Relaxed structures from a DFT study of C at the Σ3 (112)[1-10] symmetric tilt grain boundary in bcc Ta

They can include metastable forms and reference structures, such as a clean host or a free molecule. Learned potentials proposed many of the starting structures, and made any amorphous part.

A periodic cell (CTa108), relaxed in r2SCAN with the first 12 atoms held:
109
Lattice="9.3474 0 0 4.6737 8.5862 0 0 0 24.359" pbc="T T T"
Ta 1.168 1.592 0.673
Ta 5.842 1.592 0.673
Ta 5.842 4.454 0.673
Ta 10.516 4.454 0.673
Ta 5.842 7.316 0.673
Ta 10.516 7.316 0.673
Ta 3.505 0.161 23.686
Ta 8.179 0.161 23.686
Ta 3.506 3.023 23.686
Ta 8.179 3.023 23.686
Ta 3.506 5.885 23.686
Ta 8.179 5.885 23.686
Ta 3.505 0.754 2.069
Ta 8.179 0.755 2.071
Ta 3.506 3.617 2.069
Ta 8.179 3.619 2.064
Ta 8.179 6.479 2.07
Ta 12.853 6.479 2.072
Ta 5.849 2.678 3.373
Ta 10.512 2.678 3.372
Ta 5.845 5.541 3.375
Ta 10.516 5.543 3.374
Ta 5.84 8.402 3.38
Ta 10.52 8.403 3.38
Ta 3.508 1.722 4.711
Ta 8.181 1.722 4.726
Ta 3.508 4.589 4.714
Ta 8.183 4.581 4.718
Ta 8.183 7.447 4.722
Ta 12.856 7.448 4.741
Ta 1.172 0.779 6.075
Ta 5.849 0.78 6.075
Ta 5.858 3.646 6.058
Ta 10.511 3.645 6.059
Ta 5.857 6.512 6.079
Ta 10.514 6.511 6.078
Ta 3.514 2.676 7.355
Ta 8.186 2.683 7.426
Ta 3.513 5.562 7.412
Ta 8.187 5.558 7.427
Ta 8.187 8.414 7.416
Ta 12.861 8.418 7.449
Ta 5.9 4.617 8.749
Ta 10.476 4.615 8.748
Ta 1.18 1.733 8.759
Ta 5.848 1.734 8.758
Ta 5.874 7.47 8.785
Ta 10.503 7.469 8.785
Ta 3.515 3.825 9.874
Ta 8.188 0.794 10.109
Ta 3.515 0.861 10.132
Ta 8.189 3.625 10.095
Ta 8.189 6.493 10.108
Ta 12.864 6.588 10.099
C 3.515 2.527 11.518
Ta 5.763 2.717 11.488
Ta 10.614 2.717 11.488
Ta 5.853 5.604 11.499
Ta 10.524 5.604 11.498
Ta 5.862 8.445 11.523
Ta 10.516 8.445 11.522
Ta 8.186 4.101 12.84
Ta 8.186 1.284 12.856
Ta 3.513 4.187 12.892
Ta 8.187 6.913 12.879
Ta 12.861 7.056 12.866
Ta 3.512 1.159 13.074
Ta 1.152 2.11 14.289
Ta 5.874 2.11 14.289
Ta 5.858 4.969 14.256
Ta 10.515 4.969 14.255
Ta 5.865 7.83 14.28
Ta 10.51 7.829 14.28
Ta 8.188 0.204 15.59
Ta 3.514 3.076 15.581
Ta 8.188 3.06 15.586
Ta 3.514 5.934 15.562
Ta 8.189 5.905 15.588
Ta 3.514 0.169 15.669
Ta 5.851 4.037 16.93
Ta 10.521 4.036 16.93
Ta 5.842 6.894 16.934
Ta 10.53 6.893 16.935
Ta 1.164 1.173 16.954
Ta 5.86 1.174 16.955
Ta 3.51 2.137 18.294
Ta 8.183 2.128 18.291
Ta 3.51 4.996 18.274
Ta 8.183 4.988 18.283
Ta 8.183 7.854 18.299
Ta 12.856 7.852 18.292
Ta 1.167 0.234 19.64
Ta 5.846 0.234 19.64
Ta 5.846 3.096 19.635
Ta 10.516 3.095 19.635
Ta 5.843 5.957 19.631
Ta 10.518 5.956 19.631
Ta 3.505 1.206 20.988
Ta 8.179 1.204 20.987
Ta 3.505 4.066 20.977
Ta 8.179 4.069 20.979
Ta 8.179 6.928 20.983
Ta 12.853 6.927 20.984
Ta 5.843 2.158 22.292
Ta 10.515 2.158 22.292
Ta 5.842 5.019 22.287
Ta 10.517 5.019 22.287
Ta 5.842 7.881 22.291
Ta 10.517 7.881 22.291

A periodic cell (CTa108), relaxed in r2SCAN with the first 12 atoms held:
109
Lattice="9.3474 0 0 4.6737 8.5862 0 0 0 24.359" pbc="T T T"
Ta 1.168 1.592 0.673
Ta 5.842 1.592 0.673
Ta 5.842 4.454 0.673
Ta 10.516 4.454 0.673
Ta 5.842 7.316 0.673
Ta 10.516 7.316 0.673
Ta 3.505 0.161 23.686
Ta 8.179 0.161 23.686
Ta 3.506 3.023 23.686
Ta 8.179 3.023 23.686
Ta 3.506 5.885 23.686
Ta 8.179 5.885 23.686
Ta 3.497 0.728 2.067
Ta 8.174 0.726 2.071
Ta 3.5 3.589 2.075
Ta 8.178 3.59 2.076
Ta 12.849 6.449 2.071
Ta 8.175 6.452 2.07
Ta 5.836 2.644 3.38
Ta 10.507 2.638 3.389
Ta 5.842 5.502 3.386
Ta 10.507 5.5 3.38
Ta 5.836 8.364 3.379
Ta 10.503 8.368 3.377
Ta 3.491 1.67 4.726
Ta 8.169 1.669 4.73
Ta 3.495 4.525 4.735
Ta 8.176 4.534 4.745
Ta 8.166 7.397 4.723
Ta 12.84 7.386 4.713
Ta 1.159 0.707 6.084
Ta 5.809 0.7 6.058
Ta 5.835 3.571 6.078
Ta 10.502 3.553 6.099
Ta 5.843 6.43 6.086
Ta 10.496 6.41 6.068
Ta 12.825 8.302 7.347
Ta 3.487 2.627 7.423
Ta 8.156 2.601 7.441
Ta 3.494 5.462 7.422
Ta 8.145 8.343 7.434
Ta 8.182 5.472 7.462
Ta 5.767 1.67 8.737
Ta 5.854 4.517 8.776
Ta 10.52 4.517 8.809
Ta 10.473 7.349 8.761
Ta 5.824 7.367 8.776
Ta 1.11 1.664 8.886
Ta 7.934 0.494 9.96
Ta 3.505 0.721 10.107
Ta 3.572 3.582 10.096
Ta 3.529 6.354 10.103
Ta 8.165 6.438 10.12
Ta 8.227 3.463 10.161
C 9.371 1.69 10.843
Ta 5.867 2.725 11.508
Ta 5.884 5.587 11.507
Ta 10.536 5.705 11.54
Ta 5.854 8.517 11.466
Ta 10.466 8.479 11.546
Ta 10.754 2.947 11.702
Ta 8.247 1.407 12.76
Ta 3.542 1.348 12.882
Ta 3.618 4.275 12.9
Ta 8.233 4.27 12.881
Ta 8.178 7.083 12.868
Ta 12.879 7.119 12.851
Ta 1.208 2.22 14.327
Ta 5.881 2.214 14.273
Ta 5.888 5.083 14.288
Ta 10.574 5.089 14.281
Ta 5.862 7.948 14.252
Ta 10.54 7.946 14.282
Ta 3.526 0.297 15.582
Ta 8.206 0.31 15.562
Ta 3.555 3.167 15.601
Ta 8.212 3.165 15.579
Ta 3.538 6.04 15.585
Ta 8.205 6.017 15.589
Ta 1.193 1.258 16.943
Ta 5.87 1.254 16.926
Ta 5.87 4.118 16.936
Ta 10.542 4.122 16.942
Ta 5.864 6.986 16.929
Ta 10.54 6.982 16.926
Ta 3.531 2.206 18.286
Ta 8.198 2.202 18.28
Ta 3.528 5.069 18.289
Ta 8.193 5.065 18.289
Ta 8.195 7.927 18.277
Ta 12.87 7.928 18.273
Ta 1.182 0.286 19.63
Ta 5.856 0.285 19.626
Ta 5.858 3.147 19.632
Ta 10.53 3.149 19.633
Ta 5.855 6.011 19.634
Ta 10.527 6.011 19.628
Ta 3.514 1.245 20.978
Ta 8.186 1.243 20.977
Ta 3.514 4.106 20.982
Ta 8.186 4.105 20.98
Ta 8.185 6.969 20.976
Ta 12.858 6.968 20.977
Ta 5.848 2.183 22.289
Ta 10.519 2.184 22.288
Ta 5.846 5.046 22.29
Ta 10.519 5.046 22.287
Ta 5.846 7.91 22.287
Ta 10.52 7.906 22.287

A periodic cell (CTa108), relaxed in r2SCAN with the first 12 atoms held:
109
Lattice="9.3474 0 0 4.6737 8.5862 0 0 0 24.359" pbc="T T T"
Ta 1.168 1.592 0.673
Ta 5.842 1.592 0.673
Ta 5.842 4.454 0.673
Ta 10.516 4.454 0.673
Ta 5.842 7.316 0.673
Ta 10.516 7.316 0.673
Ta 3.505 0.161 23.686
Ta 8.179 0.161 23.686
Ta 3.506 3.023 23.686
Ta 8.179 3.023 23.686
Ta 3.506 5.885 23.686
Ta 8.179 5.885 23.686
Ta 3.504 0.747 2.074
Ta 8.186 0.749 2.072
Ta 3.509 3.611 2.072
Ta 8.19 3.614 2.069
Ta 8.183 6.475 2.069
Ta 12.857 6.47 2.077
Ta 5.853 2.657 3.362
Ta 10.528 2.667 3.378
Ta 5.849 5.527 3.38
Ta 10.528 5.524 3.378
Ta 5.845 8.392 3.392
Ta 10.524 8.382 3.382
Ta 3.513 1.708 4.733
Ta 8.202 1.69 4.718
Ta 3.519 4.57 4.735
Ta 8.217 4.565 4.713
Ta 8.188 7.434 4.723
Ta 12.866 7.42 4.747
Ta 5.878 3.588 5.993
Ta 5.858 0.745 6.066
Ta 1.178 0.764 6.103
Ta 10.561 3.634 6.085
Ta 5.87 6.474 6.082
Ta 10.534 6.493 6.072
Ta 8.24 2.647 7.414
Ta 3.544 2.675 7.426
Ta 8.268 5.548 7.391
Ta 8.169 8.403 7.422
Ta 12.85 8.392 7.444
Ta 3.57 5.553 7.538
Ta 6.106 4.374 8.627
Ta 1.222 1.734 8.795
Ta 5.836 1.657 8.778
Ta 10.536 4.597 8.805
Ta 5.801 7.365 8.814
Ta 10.439 7.473 8.773
C 4.664 5.563 9.483
Ta 3.476 0.762 10.099
Ta 8.186 0.894 10.097
Ta 8.261 3.631 10.139
Ta 3.56 3.747 10.082
Ta 8.162 6.485 10.102
Ta 12.587 6.785 10.306
Ta 5.755 5.629 11.42
Ta 5.852 2.779 11.511
Ta 10.532 2.753 11.526
Ta 5.822 8.494 11.518
Ta 10.434 8.521 11.548
Ta 10.433 5.614 11.594
Ta 3.484 1.313 12.866
Ta 8.151 1.264 12.869
Ta 8.144 4.144 12.886
Ta 3.486 4.163 12.881
Ta 8.123 7.018 12.863
Ta 12.818 6.996 13.004
Ta 10.487 2.145 14.27
Ta 5.823 2.158 14.253
Ta 5.817 5.017 14.251
Ta 10.487 5.01 14.298
Ta 5.829 7.883 14.275
Ta 10.462 7.874 14.286
Ta 3.484 0.241 15.589
Ta 8.159 0.241 15.582
Ta 3.489 3.096 15.585
Ta 8.155 3.104 15.576
Ta 3.489 5.951 15.616
Ta 8.146 5.963 15.582
Ta 1.153 1.206 16.932
Ta 5.822 1.209 16.932
Ta 5.827 4.069 16.926
Ta 10.493 4.066 16.935
Ta 5.827 6.929 16.939
Ta 10.489 6.933 16.942
Ta 3.491 2.159 18.283
Ta 8.162 2.161 18.275
Ta 3.49 5.023 18.287
Ta 8.159 5.021 18.286
Ta 8.161 7.883 18.288
Ta 12.834 7.888 18.285
Ta 1.154 0.255 19.635
Ta 5.828 0.254 19.633
Ta 5.828 3.116 19.631
Ta 10.5 3.116 19.629
Ta 5.828 5.978 19.636
Ta 10.499 5.979 19.634
Ta 3.495 1.219 20.979
Ta 8.168 1.219 20.977
Ta 3.495 4.081 20.98
Ta 8.167 4.08 20.981
Ta 8.168 6.942 20.983
Ta 12.841 6.944 20.981
Ta 5.837 2.167 22.287
Ta 10.51 2.167 22.286
Ta 5.836 5.028 22.29
Ta 10.51 5.029 22.288
Ta 5.838 7.892 22.289
Ta 10.51 7.891 22.29

A periodic cell (CTa108), relaxed in r2SCAN with the first 12 atoms held:
109
Lattice="9.3474 0 0 4.6737 8.5862 0 0 0 24.359" pbc="T T T"
Ta 1.168 1.592 0.673
Ta 5.842 1.592 0.673
Ta 5.842 4.454 0.673
Ta 10.516 4.454 0.673
Ta 5.842 7.316 0.673
Ta 10.516 7.316 0.673
Ta 3.505 0.161 23.686
Ta 8.179 0.161 23.686
Ta 3.506 3.023 23.686
Ta 8.179 3.023 23.686
Ta 3.506 5.885 23.686
Ta 8.179 5.885 23.686
Ta 3.509 0.734 2.072
Ta 8.186 0.733 2.068
Ta 3.502 3.599 2.086
Ta 8.18 3.587 2.074
Ta 8.183 6.448 2.06
Ta 12.86 6.463 2.069
Ta 10.52 2.636 3.395
Ta 5.841 2.651 3.379
Ta 5.838 5.511 3.385
Ta 10.53 5.49 3.372
Ta 5.847 8.373 3.379
Ta 10.545 8.367 3.365
Ta 8.208 7.374 4.645
Ta 3.522 1.677 4.732
Ta 8.187 1.693 4.719
Ta 8.184 4.533 4.719
Ta 12.889 7.418 4.732
Ta 3.506 4.551 4.756
Ta 5.922 0.752 6.039
Ta 5.822 3.608 6.079
Ta 10.503 3.593 6.094
Ta 10.571 6.434 6.066
Ta 5.869 6.457 6.081
Ta 1.223 0.742 6.187
Ta 8.441 8.152 7.274
Ta 8.092 2.677 7.422
Ta 8.171 5.44 7.439
Ta 3.442 2.569 7.477
Ta 3.529 5.523 7.456
Ta 12.858 8.386 7.453
C 2.321 0.747 8.108
Ta 5.818 1.687 8.797
Ta 5.801 4.551 8.796
Ta 10.505 4.631 8.809
Ta 10.582 7.397 8.832
Ta 5.884 7.513 8.77
Ta 10.243 1.924 8.976
Ta 3.43 0.75 10.027
Ta 3.461 3.622 10.132
Ta 8.105 3.646 10.146
Ta 8.172 6.487 10.117
Ta 12.855 6.473 10.13
Ta 8.085 0.74 10.176
Ta 5.784 2.761 11.536
Ta 5.813 5.632 11.508
Ta 5.807 8.505 11.538
Ta 10.489 8.495 11.547
Ta 10.465 2.809 11.626
Ta 10.489 5.657 11.55
Ta 3.473 1.329 12.873
Ta 8.132 1.363 12.9
Ta 3.481 4.208 12.876
Ta 8.136 4.222 12.899
Ta 8.148 7.068 12.871
Ta 12.829 7.079 12.873
Ta 5.805 2.191 14.285
Ta 10.499 2.189 14.303
Ta 5.813 5.053 14.28
Ta 10.492 5.055 14.281
Ta 5.818 7.915 14.28
Ta 10.488 7.917 14.281
Ta 3.483 0.275 15.586
Ta 8.155 0.274 15.593
Ta 3.487 3.142 15.593
Ta 8.155 3.138 15.6
Ta 3.485 6.003 15.587
Ta 8.156 5.998 15.59
Ta 1.149 1.237 16.941
Ta 5.82 1.234 16.94
Ta 5.823 4.098 16.941
Ta 10.498 4.101 16.94
Ta 5.821 6.962 16.933
Ta 10.496 6.96 16.933
Ta 3.489 2.186 18.289
Ta 8.161 2.185 18.29
Ta 3.489 5.047 18.286
Ta 8.16 5.048 18.286
Ta 8.16 7.91 18.283
Ta 12.834 7.908 18.285
Ta 1.153 0.274 19.634
Ta 5.826 0.273 19.635
Ta 5.827 3.135 19.637
Ta 10.501 3.135 19.636
Ta 5.827 5.998 19.634
Ta 10.5 5.997 19.633
Ta 3.494 1.234 20.98
Ta 8.167 1.234 20.981
Ta 3.495 4.095 20.982
Ta 8.168 4.096 20.982
Ta 8.167 6.958 20.98
Ta 12.84 6.957 20.98
Ta 5.837 2.176 22.29
Ta 10.511 2.177 22.288
Ta 5.836 5.038 22.29
Ta 10.511 5.038 22.289
Ta 5.835 7.9 22.287
Ta 10.51 7.899 22.288

A periodic cell (CTa108), relaxed in r2SCAN with the first 12 atoms held:
109
Lattice="9.3474 0 0 4.6737 8.5862 0 0 0 24.359" pbc="T T T"
Ta 1.168 1.592 0.673
Ta 5.842 1.592 0.673
Ta 5.842 4.454 0.673
Ta 10.516 4.454 0.673
Ta 5.842 7.316 0.673
Ta 10.516 7.316 0.673
Ta 3.505 0.161 23.686
Ta 8.179 0.161 23.686
Ta 3.506 3.023 23.686
Ta 8.179 3.023 23.686
Ta 3.506 5.885 23.686
Ta 8.179 5.885 23.686
Ta 3.505 0.745 2.06
Ta 8.178 0.744 2.072
Ta 3.505 3.61 2.057
Ta 8.179 3.605 2.058
Ta 8.178 6.475 2.074
Ta 12.852 6.47 2.086
Ta 5.855 2.671 3.359
Ta 10.503 2.67 3.359
Ta 5.851 5.541 3.382
Ta 10.508 5.54 3.382
Ta 5.841 8.392 3.385
Ta 10.518 8.393 3.385
Ta 3.507 1.69 4.642
Ta 8.181 1.694 4.734
Ta 3.507 4.593 4.701
Ta 8.182 4.573 4.721
Ta 8.181 7.434 4.741
Ta 12.855 7.441 4.753
Ta 5.909 3.643 6.036
Ta 10.456 3.639 6.036
Ta 1.175 0.752 6.078
Ta 5.843 0.755 6.077
Ta 5.872 6.495 6.094
Ta 10.492 6.494 6.095
Ta 3.51 2.853 7.132
Ta 8.183 2.634 7.444
Ta 8.183 5.492 7.443
Ta 3.51 5.601 7.43
Ta 8.184 8.438 7.501
Ta 12.856 8.391 7.472
Ta 1.274 1.647 8.806
Ta 5.748 1.649 8.806
C 3.511 1.66 8.791
Ta 5.847 4.519 8.775
Ta 10.522 4.519 8.774
Ta 5.849 7.368 8.826
Ta 10.518 7.369 8.826
Ta 8.184 0.676 10.133
Ta 3.511 3.46 10.057
Ta 8.185 3.498 10.113
Ta 8.184 6.285 10.149
Ta 3.51 6.411 10.126
Ta 3.511 0.419 10.421
Ta 5.842 2.661 11.547
Ta 10.528 2.662 11.545
Ta 5.824 5.513 11.524
Ta 10.546 5.511 11.523
Ta 5.785 8.367 11.587
Ta 10.583 8.365 11.588
Ta 8.183 1.281 12.89
Ta 3.51 4.15 12.864
Ta 8.182 4.138 12.867
Ta 8.183 7.014 12.895
Ta 12.857 6.993 12.886
Ta 3.509 1.315 12.98
Ta 5.865 2.144 14.305
Ta 10.501 2.145 14.305
Ta 5.848 4.998 14.282
Ta 10.519 4.998 14.282
Ta 5.843 7.863 14.322
Ta 10.523 7.862 14.322
Ta 3.51 0.22 15.628
Ta 8.184 0.226 15.613
Ta 3.51 3.088 15.594
Ta 8.184 3.095 15.593
Ta 3.511 5.948 15.595
Ta 8.184 5.949 15.593
Ta 5.846 4.057 16.939
Ta 10.519 4.058 16.939
Ta 5.842 6.914 16.948
Ta 10.522 6.915 16.948
Ta 1.169 1.194 16.957
Ta 5.848 1.194 16.956
Ta 3.507 2.152 18.295
Ta 8.18 2.154 18.298
Ta 3.507 5.013 18.288
Ta 8.181 5.014 18.288
Ta 8.18 7.874 18.299
Ta 12.855 7.875 18.297
Ta 1.166 0.248 19.646
Ta 5.843 0.247 19.645
Ta 5.841 3.109 19.638
Ta 10.515 3.109 19.638
Ta 5.841 5.97 19.638
Ta 10.515 5.97 19.638
Ta 3.502 1.215 20.988
Ta 8.176 1.216 20.988
Ta 3.503 4.077 20.982
Ta 8.176 4.078 20.982
Ta 8.177 6.94 20.986
Ta 12.85 6.939 20.986
Ta 5.842 2.163 22.291
Ta 10.514 2.164 22.291
Ta 5.84 5.027 22.291
Ta 10.515 5.027 22.291
Ta 5.841 7.888 22.292
Ta 10.515 7.887 22.293

A periodic cell (CTa108), relaxed in r2SCAN with the first 12 atoms held:
109
Lattice="9.3474 0 0 4.6737 8.5862 0 0 0 24.359" pbc="T T T"
Ta 1.168 1.592 0.673
Ta 5.842 1.592 0.673
Ta 5.842 4.454 0.673
Ta 10.516 4.454 0.673
Ta 5.842 7.316 0.673
Ta 10.516 7.316 0.673
Ta 3.505 0.161 23.686
Ta 8.179 0.161 23.686
Ta 3.506 3.023 23.686
Ta 8.179 3.023 23.686
Ta 3.506 5.885 23.686
Ta 8.179 5.885 23.686
Ta 3.512 0.762 2.065
Ta 8.172 0.762 2.067
Ta 3.51 3.625 2.061
Ta 8.175 3.626 2.061
Ta 8.181 6.486 2.075
Ta 12.85 6.485 2.075
Ta 5.843 2.686 3.367
Ta 10.516 2.694 3.356
Ta 5.843 5.553 3.382
Ta 10.516 5.553 3.392
Ta 5.842 8.413 3.362
Ta 10.515 8.41 3.38
Ta 3.518 1.746 4.702
Ta 8.171 1.744 4.703
Ta 3.518 4.616 4.723
Ta 8.172 4.614 4.723
Ta 8.182 7.468 4.734
Ta 12.854 7.468 4.733
Ta 1.172 0.779 5.984
Ta 10.52 3.678 6.034
Ta 5.846 0.787 6.075
Ta 5.846 3.669 6.069
Ta 5.846 6.533 6.093
Ta 10.52 6.53 6.102
Ta 3.573 2.744 7.384
Ta 8.122 2.741 7.384
Ta 3.533 5.597 7.44
Ta 8.161 5.596 7.44
Ta 8.182 8.44 7.419
Ta 12.859 8.439 7.42
Ta 1.175 1.955 8.473
Ta 5.849 1.727 8.779
Ta 5.848 4.596 8.784
Ta 10.523 4.697 8.767
Ta 10.521 7.487 8.813
Ta 5.848 7.543 8.859
C 1.175 0.77 10.139
Ta 3.412 0.773 10.101
Ta 8.285 0.772 10.102
Ta 3.521 3.646 10.08
Ta 8.178 3.646 10.079
Ta 8.182 6.487 10.139
Ta 12.862 6.486 10.138
Ta 10.523 2.622 11.438
Ta 5.849 2.689 11.492
Ta 5.849 5.475 11.521
Ta 10.522 5.572 11.524
Ta 10.522 8.453 11.533
Ta 5.848 8.269 11.853
Ta 3.529 1.186 12.898
Ta 8.165 1.184 12.899
Ta 3.486 4.044 12.857
Ta 8.208 4.042 12.856
Ta 8.214 6.897 12.932
Ta 12.828 6.897 12.931
Ta 1.173 2.057 14.247
Ta 5.847 2.079 14.259
Ta 5.848 4.916 14.271
Ta 10.52 4.933 14.258
Ta 10.521 7.803 14.278
Ta 5.846 7.752 14.449
Ta 3.535 0.177 15.624
Ta 8.159 0.177 15.624
Ta 3.508 3.029 15.576
Ta 8.186 3.029 15.576
Ta 3.497 5.882 15.605
Ta 8.198 5.882 15.606
Ta 1.172 1.148 16.948
Ta 5.846 1.146 16.946
Ta 5.846 3.998 16.93
Ta 10.52 4.005 16.921
Ta 5.845 6.852 16.986
Ta 10.52 6.865 16.956
Ta 3.506 2.111 18.287
Ta 8.18 2.111 18.289
Ta 3.5 4.968 18.287
Ta 8.187 4.968 18.286
Ta 8.187 7.836 18.306
Ta 12.847 7.836 18.306
Ta 1.168 0.219 19.648
Ta 5.842 0.217 19.648
Ta 5.841 3.079 19.632
Ta 10.515 3.078 19.63
Ta 5.842 5.937 19.647
Ta 10.516 5.938 19.646
Ta 3.503 1.193 20.987
Ta 8.176 1.192 20.988
Ta 3.503 4.053 20.979
Ta 8.178 4.052 20.979
Ta 8.179 6.915 20.99
Ta 12.85 6.915 20.991
Ta 1.168 2.147 22.291
Ta 5.841 2.149 22.289
Ta 5.842 5.007 22.29
Ta 10.515 5.009 22.291
Ta 5.842 7.869 22.291
Ta 10.515 7.873 22.296

A periodic cell (CTa107), relaxed in r2SCAN with the first 12 atoms held:
108
Lattice="9.3474 0 0 4.6737 8.5862 0 0 0 24.359" pbc="T T T"
Ta 1.168 1.592 0.673
Ta 5.842 1.592 0.673
Ta 5.842 4.454 0.673
Ta 10.516 4.454 0.673
Ta 5.842 7.316 0.673
Ta 10.516 7.316 0.673
Ta 3.505 0.161 23.686
Ta 8.179 0.161 23.686
Ta 3.506 3.023 23.686
Ta 8.179 3.023 23.686
Ta 3.506 5.885 23.686
Ta 8.179 5.885 23.686
Ta 3.504 0.75 2.078
Ta 8.178 0.752 2.074
Ta 3.505 3.61 2.074
Ta 8.178 3.611 2.08
Ta 8.179 6.478 2.08
Ta 12.852 6.475 2.081
Ta 5.842 2.671 3.391
Ta 10.516 2.671 3.391
Ta 5.84 5.533 3.383
Ta 10.516 5.535 3.381
Ta 5.842 8.395 3.388
Ta 10.515 8.395 3.388
Ta 3.506 1.695 4.729
Ta 8.18 1.71 4.744
Ta 3.506 4.572 4.727
Ta 8.18 4.572 4.74
Ta 12.853 7.441 4.74
Ta 8.179 7.44 4.758
Ta 1.178 0.756 6.107
Ta 5.837 0.756 6.106
Ta 5.855 3.623 6.1
Ta 10.508 3.623 6.099
Ta 5.849 6.477 6.071
Ta 10.511 6.478 6.071
Ta 3.508 2.684 7.375
Ta 3.509 5.514 7.443
Ta 8.182 5.555 7.422
Ta 12.856 8.418 7.428
Ta 8.182 2.68 7.455
Ta 8.183 8.426 7.505
Ta 5.786 7.394 8.739
Ta 10.577 7.396 8.739
Ta 1.23 1.698 8.814
Ta 5.791 1.7 8.815
Ta 5.848 4.549 8.8
Ta 10.518 4.548 8.8
Ta 8.184 0.775 10.06
Ta 3.508 3.498 10.07
Ta 8.184 3.629 10.084
Ta 12.857 6.465 10.09
Ta 8.182 6.735 10.116
C 8.184 8.38 11.428
Ta 6.028 8.529 11.382
Ta 10.338 8.529 11.382
Ta 5.904 2.805 11.531
Ta 10.466 2.806 11.531
Ta 5.85 5.65 11.495
Ta 10.519 5.65 11.494
Ta 8.182 1.288 12.802
Ta 3.508 1.379 12.801
Ta 3.51 4.242 12.783
Ta 12.855 7.058 12.8
Ta 8.183 4.109 12.89
Ta 8.182 6.919 13.046
Ta 5.841 2.135 14.25
Ta 5.852 5.002 14.246
Ta 10.515 5.001 14.246
Ta 5.829 7.866 14.219
Ta 10.538 7.867 14.219
Ta 1.175 2.134 14.251
Ta 3.51 0.241 15.54
Ta 8.184 0.218 15.541
Ta 3.51 3.107 15.53
Ta 8.184 3.07 15.577
Ta 8.184 5.927 15.63
Ta 3.509 5.953 15.56
Ta 1.171 1.193 16.906
Ta 5.845 1.195 16.906
Ta 5.835 4.055 16.918
Ta 10.53 4.054 16.918
Ta 5.833 6.922 16.922
Ta 10.533 6.922 16.922
Ta 8.181 2.147 18.262
Ta 3.507 2.15 18.253
Ta 3.506 5.009 18.276
Ta 8.181 5.013 18.276
Ta 8.181 7.878 18.263
Ta 12.854 7.869 18.262
Ta 1.167 0.246 19.615
Ta 5.844 0.245 19.614
Ta 5.84 3.107 19.618
Ta 10.518 3.106 19.617
Ta 5.839 5.972 19.622
Ta 10.519 5.971 19.622
Ta 3.503 1.212 20.964
Ta 8.177 1.216 20.965
Ta 3.504 4.075 20.975
Ta 8.178 4.076 20.974
Ta 8.178 6.94 20.975
Ta 12.851 6.939 20.975
Ta 5.841 2.166 22.278
Ta 10.516 2.166 22.279
Ta 5.841 5.027 22.284
Ta 10.517 5.027 22.284
Ta 5.841 7.889 22.284
Ta 10.515 7.89 22.284

A periodic cell (Ta108), relaxed in r2SCAN with the first 12 atoms held:
108
Lattice="9.3474 0 0 4.6737 8.5862 0 0 0 24.359" pbc="T T T"
Ta 1.168 1.592 0.673
Ta 5.842 1.592 0.673
Ta 5.842 4.454 0.673
Ta 10.516 4.454 0.673
Ta 5.842 7.316 0.673
Ta 10.516 7.316 0.673
Ta 3.505 0.161 23.686
Ta 8.179 0.161 23.686
Ta 3.506 3.023 23.686
Ta 8.179 3.023 23.686
Ta 3.506 5.885 23.686
Ta 8.179 5.885 23.686
Ta 3.505 0.744 2.076
Ta 8.179 0.744 2.076
Ta 3.505 3.606 2.076
Ta 8.179 3.606 2.076
Ta 8.179 6.468 2.076
Ta 12.853 6.468 2.076
Ta 5.843 2.662 3.387
Ta 10.516 2.662 3.387
Ta 5.843 5.524 3.387
Ta 10.516 5.524 3.387
Ta 5.843 8.386 3.387
Ta 10.516 8.386 3.387
Ta 3.508 1.702 4.737
Ta 8.182 1.701 4.737
Ta 3.508 4.563 4.737
Ta 8.182 4.563 4.737
Ta 8.182 7.425 4.737
Ta 12.855 7.425 4.737
Ta 1.173 0.746 6.09
Ta 5.847 0.746 6.09
Ta 5.848 3.608 6.089
Ta 10.521 3.608 6.089
Ta 5.847 6.47 6.09
Ta 10.521 6.47 6.089
Ta 3.513 2.652 7.441
Ta 8.186 2.652 7.442
Ta 3.513 5.514 7.442
Ta 8.186 5.515 7.441
Ta 8.186 8.377 7.442
Ta 12.86 8.377 7.442
Ta 1.177 1.692 8.792
Ta 5.853 1.692 8.792
Ta 5.853 4.554 8.791
Ta 10.524 4.553 8.791
Ta 5.852 7.416 8.793
Ta 10.525 7.416 8.792
Ta 3.515 0.747 10.104
Ta 8.189 0.744 10.103
Ta 3.515 3.609 10.101
Ta 8.189 3.606 10.102
Ta 8.189 6.47 10.103
Ta 12.863 6.469 10.103
Ta 5.852 2.758 11.507
Ta 10.526 2.758 11.507
Ta 5.852 5.62 11.507
Ta 10.526 5.62 11.507
Ta 5.852 8.482 11.508
Ta 10.526 8.482 11.508
Ta 3.513 4.186 12.849
Ta 8.187 4.189 12.85
Ta 12.86 7.05 12.85
Ta 3.513 1.324 12.852
Ta 8.186 1.327 12.85
Ta 8.187 7.05 12.851
Ta 5.85 2.175 14.255
Ta 10.523 2.175 14.255
Ta 5.849 5.037 14.254
Ta 10.524 5.037 14.254
Ta 5.85 7.899 14.255
Ta 10.523 7.9 14.255
Ta 3.513 0.259 15.568
Ta 8.187 0.26 15.566
Ta 3.513 3.122 15.566
Ta 8.187 3.122 15.566
Ta 3.513 5.984 15.565
Ta 8.187 5.984 15.567
Ta 1.174 1.222 16.918
Ta 5.848 1.222 16.918
Ta 5.848 4.084 16.917
Ta 10.522 4.084 16.917
Ta 5.848 6.946 16.917
Ta 10.522 6.946 16.917
Ta 3.509 2.174 18.27
Ta 8.183 2.174 18.27
Ta 3.509 5.036 18.268
Ta 8.183 5.036 18.269
Ta 8.183 7.898 18.269
Ta 12.857 7.898 18.269
Ta 1.17 0.265 19.621
Ta 5.844 0.265 19.621
Ta 5.844 3.127 19.621
Ta 10.518 3.127 19.621
Ta 5.844 5.989 19.62
Ta 10.518 5.989 19.62
Ta 3.505 1.227 20.972
Ta 8.178 1.227 20.972
Ta 3.505 4.089 20.971
Ta 8.178 4.089 20.972
Ta 8.178 6.951 20.971
Ta 12.852 6.951 20.971
Ta 5.842 2.173 22.283
Ta 10.516 2.173 22.283
Ta 5.842 5.035 22.283
Ta 10.516 5.035 22.283
Ta 5.842 7.897 22.283
Ta 10.516 7.897 22.283
